Computed values

When Sn3GeSi2N8 (Pm) (+1.5% biaxial strain in the (001) plane) is calculated with PBE0@PBE, the theoretical minimum vertical band gap is 3.198 eV.

We ran DFT (PBE) on rhombohedral AlAuAsBr (R3m, no. 160) and found that its min. optical phonon freq. at Γ (imag. as negative) is -37.50 cm-1.

When trigonal Pb2Si6C7Ge (P3m1, no. 156) is calculated with GFN1-xTB (tight binding), the atomic volume is 14 Å^3/atom.

We ran DFT (LDA) on monoclinic NiPS3 (C2/m, no. 12) (+4.5% [100]/[010] shear strain) (remark: doubtful: the gap is so narrow that the bands may be inverted) and found that its harmonic mean of the directional hole effective masses is 0.696 m₀.

We ran DFT (PBE) on cubic CdF2 (under 12 GPa pressure) and found that its conduction-band effective mass is 0.39 m₀. In the lab, CdF2 (Fm-3m) at ambient pressure shows an electron mass of 0.4 m_e.

When orthorhombic Mo3NbS8 (Pmm2, no. 25) (ε_biax = +2.4% in the (010) plane) is calculated with r2SCAN+rVV10, the density of electronic states g(E) within roughly 0.4 eV on either side of the Fermi level is 0.214 states/eV per atom.

When perovskite TaSrNO2 (I4/mcm, no. 140) is calculated with DFT (PBE), the atomic volume is 13 Å^3/atom.

We ran DFT (PBEsol) on orthorhombic AlNb (Cmme, no. 67) (remark: doubtful: it relaxed to a cell whose proportions differ from the given one's by over 8%) and found that its atomic volume is 17 Å^3/atom.

We ran SevenNet-0 (machine-learned potential) on trigonal CrV2WN4 (P-3m1, no. 164) and found that its atomic volume is 9 Å^3/atom.

When kappa-Fe3AlC (Pm-3m) is calculated with DFT (r2SCAN), the density of electronic states g(E) within roughly 0.2 eV on either side of the Fermi level is 0.762 states/eV per atom, the degree of spin polarisation around EF is -53.39 % and the maximum site-projected spin moment is 2.109 μ_B.

We ran DFT (PBEsol) on trigonal HgCd3S4 (P3m1, no. 156) (under uniaxial strain of -1% in the [11-20] direction) and found that its harmonic mean of the directional hole effective masses is 0.211 m₀, its energy difference ΔE with respect to the unstrained lattice is 0.443 meV/atom and its longitudinal stress in uniaxial tension (+) or compression (−) is -0.486 GPa.

When Zr2InN2 (I4/mmm) (at 2 GPa) is calculated with DFT (r2SCAN), the atomic volume is 16 Å^3/atom.